First-principles data

We ran r2SCAN-D4//ωB97X-D3(BJ) on the gas-phase dissociative electron attachment e⁻ + SeF4 → SeF3⁻ + F (remark: not checked against measurements) and found that its thermochemical threshold at 0 K is 0.90 eV.
When Bi-substituted SiGe (F-43m, 0.926% Bi occupancy on the Ge site, 2.2×10²⁰ cm⁻³) (ordered alloy, periodic array of neutral dopants, at the undoped r2SCAN lattice) is calculated with DFT-r2SCAN (remark: the same calculation in HSE06 missed its lab check), the spin-orbit-induced relative change in m*$_{opt}$ of the undoped host at equivalent rigid-band electron doping is -1 %.
When a C atom (bonded to 2 C, and to 3 Mo of the surface; one of 2 alike) of intact adsorbed 3-hexyne on pristine molybdenum (110) substrate (coverage 0.89 per nm²) is calculated with PBEsol ΔSCF on r2SCAN+rVV10 geometries (remark: its lab check passed, but had no case like this), the BE(C 1s) relative to the Fermi edge with single-line experimental calibration is 284.08 eV.
We ran r2SCAN + Boltzmann transport with a constant mean free path on Lu$_{2}$Pd$_{2}$In (P4/mbm) (r2SCAN structure) (remark: not checked against measurements) and found that its orbital contribution to the transverse MR ratio (3-axis avg., B·λ = 100 T·nm) is 3.7 %, its orbital contribution to the transverse MR ratio (3-axis avg., B·λ = 1000 T·nm) is 70 %, its orbital Δρ/ρ (B ∥ I, three-axis average, Bℓ = 100 T nm) is 1.0 % and its orbital Δρ/ρ (B ∥ I, three-axis average, Bℓ = 1000 T nm) is 11 %.
When antipolar orthorhombic (Pbca) ZrO2 with La on 6.25% of the cation sites, Si on 3.12% of the cation sites and compensating vacancies on 1.56% of the O sites (stress-free, one quasi-random Zr29La2SiO63 cell) is calculated with DFT-PBEsol (remark: not checked against measurements), the energy relative to the polar o-phase (Pca2_1) is -1.0 meV per formula unit.
We ran RPBE on interstitial H at the metastable form of the coincidence interface of Al-terminated θ-CuAl2(001) with N-terminated WC-type TaN(0001) (one solute atom per 1.08 nm², matched at 3:15 surface cells, rotated by 15°, TaN strained by 0.1% and -3.7%) (remark: not checked against measurements; an idealized interface, with no sites tried inside the TaN; the clean interface may be only metastable; a lower structure may exist) and found that its ΔE$_{seg}$ for the preferred segregation site, vs an interstitial site in bulk CuAl$_{2}$ (<0 = bound) is -0.38 eV.
We ran DFT-r2SCAN on interstitial O$_{2}$ in a-Ga$_{2}$O$_{3}$ (charge -2, as a peroxide ion, with O bonded to Ga at 1.94 Å, Ga at 2.06 Å, and O bonded to Ga at 2.05 Å, Ga at 2.06 Å) (remark: a learned potential made the glass) and found that its d_O–O is 1.469 Å, its highest harmonic vibrational frequency of the defect atoms (host fixed) is 888 cm-1 and its Bader charge averaged over those O atoms is -0.71 e.
We ran ωB97X-D3(BJ) on gaseous MoMeF5⁻ (doublet, anion of: pentafluoro(methyl)molybdenum) and found that its Mo–C distance is 2.141 Å, its center-to-ligand d$_{min}$(Mo–F) is 1.858 Å, its longest centre–ligand distance r$_{max}$(Mo–F) is 1.939 Å, its smallest carbon–molybdenum–fluorine angle is 79 deg, its maximum bond angle θ(C-Mo-F) is 160 deg and its smallest F–Mo–F valence angle is 81 deg.
We ran DFT-r2SCAN on an O atom (bonded to 1 In, 2 Ga and 1 Zn; 2.89 Å from the defect) at an O vacancy (charge +2; the missing O was bonded to 2 In, 1 Ga and 1 Zn; nearest metals Ga at 2.1 Å, In at 2.4 Å, In at 2.5 Å, Zn at 2.7 Å and In at 3.0 Å) in amorphous In-Ga-Zn-O (In:Ga:Zn = 4:2:3) (remark: such values missed their lab check; a learned potential made the glass) and found that its oxygen-17 quadrupolar coupling C_Q is -1.82 MHz and its asymmetry parameter of the nuclear quadrupole interaction is 0.69.
We ran r2SCAN+rVV10 on S on Te's site in alpha-As2Te3 (C2/m) (on the 4i site with 3 As neighbours at a mean 2.82 Å) (remark: this charge state isn't settled) and found that its distance between S and its nearest neighbor As in the 0 charge state is 2.21 Å, its distance of the S atom from the lattice site, charge 0 is 0.41 Å, its distance between S and its nearest neighbor As in the -2 charge state is 2.32 Å and its distance of the S atom from the lattice site, charge -2 is 0.38 Å.
When Fe at the Ti position in rutile titanium(IV) oxide (P4$_{2}$/mnm) (charge +2, spin 2, about Cs symmetry, nucleus: O with 3 Ti at 1.91 to 2.01 Å, 4.09 Å from the atom with the most spin, mean of 2 alike) is calculated with DFT-HSE06, the ¹⁷O A$_{iso}$ is -1.00 MHz, the ¹⁷O anisotropic HFCC A$_{aniso}$ (A∥ = A$_{iso}$ + 2A_aniso) is -0.99 MHz, the spin-up minus spin-down electron count in the atom's Voronoi cell is 0.019 electrons, the net s-electron spin within the atom's projector augmented-wave sphere is 0.001 electrons and the l = 1 component of the spin population in the atom's PAW sphere is 0.018 electrons.
When Ti on Si's site at the Lomer edge dislocation in Si (Fd-3m) (Burgers vector 1/2⟨110⟩, line along ⟨110⟩, glide plane (001), core structure: 5/7 ring, one defect per 15.4 Å of line) is calculated with DFT-r2SCAN (remark: the crystal between the cell's cores is strongly sheared), the distance between titanium and its closest atom in the bulk, charge 0 is 2.5 Å, the Lowdin charge of Ti, bulk defect in charge state 0 is 0.92 e and the bulk defect relaxation volume (q = 0) is 9.2 Å3.
When the reaction Hf-O + NH3 → Hf-NH2 + H-O of one molecule with one Hf-O bond in amorphous HfSiO4 (at one 2.16 Å bond picked as typical, with the attacked Hf bonded to 7 O, and the leaving O to 3 Hf at angles of 90° and 147° to the bond) is calculated with r2SCAN+rVV10 (remark: a learned potential made the glass; other bonds change too; the attacked bond doesn't fully break), the ZPE(TS) − ZPE(free gas) − ZPE(empty glass) is 0.08 eV and the change in zero-point energy on reaction (from the free molecule and the empty glass) is 0.14 eV.
When an O atom (bonded to 1 In, 1 Ga and 2 Zn; 2.84 Å from the defect) at an O vacancy holding one H (charge +1; as H on metal; the missing O was bonded to 3 In and 1 Zn; nearest metals In at 2.1 Å, In at 2.1 Å, In at 2.5 Å, Zn at 2.7 Å and Ga at 3.1 Å) in a-InGaZnO$_{4}$ obtained at a quenching rate of 3 K ps⁻¹ is calculated with HSE06 on r2SCAN geometries (remark: such values missed their lab check; a learned potential made the glass; the sign means little, as η is near 1), the oxygen-17 quadrupolar coupling C_Q is 2.51 MHz.
When atomic H adsorbed on chlorinated α-Al2O3(0001), with 5.1 terminal Cl and 5.1 bridging OH per nm² (coverage 0.73 per nm²) is calculated with r2SCAN+rVV10, the slab deformation energy is 0.11 eV, the interaction energy between the distorted adsorbate and distorted surface is -0.33 eV, the non-local van der Waals contribution to the adsorption energy is -0.05 eV, the change in vibrational zero-point energy (ZPE) due to adsorption is 0.11 eV and the harmonic wavenumber of the highest-frequency adsorbate mode is 877 cm-1.
We ran binary-encounter-Bethe (BEB) theory on Hartree-Fock orbitals with an ωB97M-V threshold on gaseous FeCl2(CO)2 (name: dicarbonyldichloroiron) (remark: not checked against measurements; Hartree-Fock's electronic state may differ from DFT's) and found that its maximum total EI cross section is 14.1 Å² and its electron energy at the peak of the ionisation cross section is 82 eV.
When the reaction HfCp(NMe2)3 → C11H22HfN3* + H* (by C-H scission; HfCp(NMe2)3 = (cyclopentadienyl)tris(dimethylamido)hafnium) at a full inhibitor layer of trichloro(propyl)silane (bound by Si(nPr)Cl3 → SiC3H7* + 3 Cl*; 1.3 per nm²) on clean (110) surface of tungsten (1.48 nm² cell) is calculated with r2SCAN+rVV10 (remark: the inhibitors move aside, over an unknown barrier), the Bader partial charge on the reacting W atom in the transition-state structure is 0.24 e, the Bader partial charge on the reacting C atom in the transition-state structure is 0.26 e and the Bader partial charge on the reacting H atom in the transition-state structure is -0.22 e.
We ran HSE06 on r2SCAN geometries on an In atom (neighbours O at 2.06, 2.10, 2.18, 2.23, 2.32 and 2.33 Å; nearest metal Ga at 2.98 Å; 5.95 Å from the defect) at an O vacancy (charge +1; the missing O was bonded to 4 Ga; nearest metals Ga at 1.9 Å, Ga at 2.3 Å, Ga at 2.3 Å, Ga at 2.4 Å and Ga at 3.2 Å) in amorphous ternary oxide containing indium and gallium in a mole ratio of 1 to 2 (remark: a learned potential made the glass; this form is never the stable one in HSE06) and found that its s-channel spin population in the atom's projector augmented-wave sphere is 0.001 electrons, its p contribution to the atom's net spin in its projector augmented-wave (PAW) sphere is 0.001 electrons and its d-orbital spin population in the atom's PAW sphere is 0.001 electrons.
We ran scalar-relativistic CCSD(T) on an isolated pair of neutral O and Mo atoms (lowest electronic state found, head-on collision, by centre-of-mass energy) (remark: not checked against measurements) and found that its apsis of the collision at 1 eV is 1.298 Å, its apsis of the collision at 3 eV is 1.260 Å, its apsis of the collision at 10 eV is 1.167 Å, its apsis of the collision at 30 eV is 1.022 Å, its apsis of the collision at 100 eV is 0.827 Å and its apsis of the collision at 300 eV is 0.643 Å.
When the [Sn(C$_{2}$H$_{8}$NO)(OH)(H$_{2}$O)$_{3}$]²⁺ complex in water (roughly square pyramidal, singlet, ligand bound by 1 alcohol OH, protonated at amine N and coordinated alcohol O; ligand, in any protonation state: ethanolamine) is calculated with ωB97M-V/SMD//B3LYP-D4 with no outer waters, the highest occupied molecular orbital (HOMO) energy is -9.728 eV, the orbital energy of the possibly diffuse LUMO is 0.581 eV, the solvation energy ΔE$_{solv}$ in implicit solvent is -808.3 kJ mol⁻¹ and the magnitude of the dipole moment with the center of mass as origin is 7.15 D.
We ran r2SCAN+rVV10//rev-vdW-DF2 on the elementary step CH$_{3}$CCH* + * → CH$_{3}$C* + CH* on Si-terminated Mo$_{3}$Si(110) (remark: the same calculation in rev-vdW-DF2 missed its lab check) and found that its E$_{a}$ from the adsorbed reactant is 1.15 eV and its energy of the activated complex relative to the reactant in the gas phase is -1.15 eV.
When the third transition state in the aqueous oxidation of the Si-Si bond of Si(OH)-Si at a corner of a ten-atom cage cut from silicon and capped with H, as on a (111) face (a cluster model of silicon) by H2O2 (3 further explicit waters, etchant at 1 mol/L, multistep oxidation; at this point: Si-O forms, Si-Si breaks, O-O breaks and 2 H transfers) is calculated with ωB97M-V/SMD//B3LYP-D4, the Wiberg bond order between the central Si and the leaving Si is 0.70, the IAO-derived charge of the silicon center is 0.70 e and the IAO partial charge of the leaving silicon atom is 0.14 e.
When the reaction Ir(EtCp)(chd)* + O* → Ir(EtCp)* + cyclo[CH(O)CHCH2CH2CHCH]* on Ir(211) (chd: 1,3-cyclohexadiene) is calculated with rev-vdW-DF2 (remark: this method puts whole depositions too far uphill), the reaction energy at infinite separation of the adsorbed species is -0.01 eV.
When Ba$_{2}$Mg$_{17}$ (R-3m) (r2SCAN structure) is calculated with DFT-r2SCAN, the ⟨v$_{F}$⟩ is 4.84 ×10⁵ m/s.
When CsCl-type NiAl(110) on both sides of 11 atomic planes of Ta-terminated rock-salt TaN(111) (listed from the bottom up, matched at 8:11:8 surface cells, strained by up to 2.4%, each crystal's close-packed rows turned from the last one's by 8° then 8°) is calculated with PBEsol + Landauer transport (remark: the same calculation in r2SCAN missed its lab check on sharp joins of pure metals; an idealized interface; a layer is distorted or partly rebuilt; a lower structure may exist), the area-specific resistance is 3.01 fΩ m², the mean electron reflectivity is 75.6 % and the areal Landauer conductance is 0.2514 ×10¹⁵ S/m².
We ran PBE0-D3(BJ)//ωB97X-D3(BJ) on the gas-phase dissociative electron attachment e⁻ + AlH(NEtMe) → AlH⁻ + NEtMe (remark: not checked against measurements) and found that its thermochemical threshold at 0 K is 2.16 eV.
We ran DFT (LDA) on wurtzite GaN with Ti on 12.5% of the cation sites and compensating vacancies on 4.17% of the cation sites (stress-free, one quasi-random Ga40Ti6N48 cell, lowest unconstrained path found for polarization reversal in 48 formula units) (remark: not checked against measurements) and found that its polarization switching barrier is 106.6 meV per formula unit.
We ran RPBE on r2SCAN geometries on Co on Cu's site at the top of the slip by 1/2[1-10] on (110) in Cu (Fm-3m) (remark: not checked against measurements) and found that its E$_{seg}$ at the site nearest the fault plane, negative for binding is 0.093 eV and its E$_{seg}$ at the most stable site near the fault, negative for binding is 0.008 eV.
We ran scalar-relativistic ωB97M-V on an isolated pair of neutral Fe and Rh atoms (lowest electronic state found, spin-unrestricted) (remark: unlike r2SCAN's) and found that its N$_{α}$ − N$_{β}$ at R = 0.9 Å is 1 and its N$_{α}$ − N$_{β}$ at R = 1.4 Å is 1.
When Ca at the In position in c-indium sesquioxide (charge +1, spin 1, on the In site with 6 O at a mean 2.18 Å, about Ci symmetry, nucleus: In with 6 O at 2.12 to 2.32 Å, 4.81 Å from the atom with the most spin, mean of 2 alike) is calculated with PBEsol on HSE06 geometries (remark: a lower, rearranged state exists), the quadrupolar coupling constant C$_{Q}$ of ¹¹⁵In is -89.7 MHz and the spin-up minus spin-down electron count in the atom's Voronoi cell is 0.002 electrons.
We ran DFT-r2SCAN on an O atom (bonded to 1 In and 2 Zn; to 3 In and 1 Zn without the defect; 1.33 Å from the defect) at interstitial H (charge -1; as a hydroxyl; nearest metals Zn at 2.2 Å, In at 2.4 Å, Zn at 2.5 Å, In at 2.6 Å and Zn at 2.6 Å) in amorphous ternary oxide containing indium and zinc in a mole ratio of 1 to 3 (remark: such values missed their lab check; a learned potential made the glass; it may ionize in a larger cell; metals trap two of the electrons, and in HSE06 such forms are almost never as stable as charge +1; includes a lasting rearrangement of the glass; the sign means little, as η is near 1) and found that its oxygen-17 quadrupolar coupling C_Q is 2.45 MHz and its asymmetry parameter of the nuclear quadrupole interaction is 0.98.
When N vacancy close to the GaN(1-100)/SiO$_{2}$ interface (0.6 Å into the GaN from interface 2, at a site bonded to 3 Ga + 1 Si) is calculated with DFT-HSE06 (remark: one site in one model; the defect moves or rebonds away from this site), the net spin moment of the cell at charge 0 is 1 μB, the shortest Ga-Ga distance across the vacancy in charge state 0 is 3.18 Å and the largest local magnetic moment by Hirshfeld analysis, on Si, charge state 0 is 0.52 μB.